monoclinic P21/c Hf0.5Zr0.5O2 with 3.12% Mg substitution on the cation sublattice and, on the O sublattice, 1.56% charge-compensating plus 1.56% uncompensated vacancies (stress-free, one quasi-random Zr16Hf15MgO62 cell) was studied in r2SCAN+rVV10, where its Mg effective coordination number equals 5.8, its average bond length of Mg equals 2.122 Å, its Hf effective coordination number equals 6.6, its average bond length of Hf equals 2.121 Å, its Zr effective coordination number equals 6.5 and its average bond length of Zr equals 2.136 Å.